1. Im-3m Na(100) on Pnma NiSi(111): r²SCAN+rVV10 work of separation (WoS) 1.50 J/m2, shortest nearest-neighbour distance across the interface 2.73 Å, contact potential across the interface -1.85 eV
2. AuAl₂ contact to InGaP₂(001): r²SCAN with HSE06 band edges (remark: this method failed a lab check: a barrier's change between two contacts on one III–V crystal; this method failed a lab check: a barrier's change between two nitrides or other such compounds on Si or Ge) φ_Bn 0.787 eV, φ_Bp 0.946 eV
3. Sc3AlO6 (R-3): DFT-r2SCAN net magnetic moment μ 0.00 μB per atom
4. R-3 Mo3Te4(11-20) on P-4m2 AlGaAs2(100) [zincblende (110)]: r²SCAN+rVV10 shortest nearest-neighbour distance across the interface 2.56 Å, dipole-induced potential shift at the interface 0.414 eV
5. P63mc AlN(11-20) on Fm-3m MgS(100): r²SCAN+rVV10 work of separation (WoS) 2.43 J/m2, shortest nearest-neighbour distance across the interface 2.09 Å, dipole-induced potential shift at the interface 0.541 eV
6. hexagonal AlN(101̄0)/CrVO4-type InVO₄(011) stack: r²SCAN+rVV10 work of separation (WoS) 1.85 J/m2, shortest nearest-neighbour distance across the interface 1.71 Å, dipole-induced potential shift at the interface -1.83 eV
7. fcc Cu(111)/hexagonal Sr₃GaN₃(0001) stack: r²SCAN+rVV10 (remark: this method failed a lab check: work of separation) work of separation (WoS) 1.35 J/m2
8. loellingite FeAs₂(010)/monoclinic Ba₂ZnO₃(010) stack: r²SCAN+rVV10 work of separation (WoS) 0.480 J/m2, shortest nearest-neighbour distance across the interface 3.42 Å, dipole-induced potential shift at the interface 2.27 eV
9. cubic TiN(100)/tetragonal Ba₃TiS₅(001) stack: r²SCAN+rVV10 shortest nearest-neighbour distance across the interface 2.36 Å, dipole-induced potential shift at the interface 0.857 eV
10. a-Al₂O₃–HfMn interface: r²SCAN with HSE06 band edges (remark: a learned potential made the glass; doubtful) φ_Bp 4.88 eV
11. R-3m Bi(0001) on P4/nmm BiOF(001): r²SCAN+rVV10 with HSE06 band edges (remark: this method failed a lab check: a barrier's change between two metals on one substrate) φ_Bn 0.940 eV, φ_Bp 3.26 eV
12. cubic LaMg(100)/tetragonal BaTiO₃(100) stack: r²SCAN+rVV10 shortest nearest-neighbour distance across the interface 2.54 Å, dipole-induced potential shift at the interface -1.76 eV